First-principles data

DFT (r2SCAN) gives YIrGa3 (space group Pm-3m) a bulk modulus B of 128 GPa.

DFT (r2SCAN) gives La3MgAg4 (space group P4/mmm) a bulk modulus B of 54 GPa.

DFT (r2SCAN) gives V8Mo3 (space group C2/m) a bulk modulus B of 213 GPa.

r²SCAN+rVV10 gives Ba5Fe4S11 (space group Pmn21) a bulk modulus B of 42 GPa.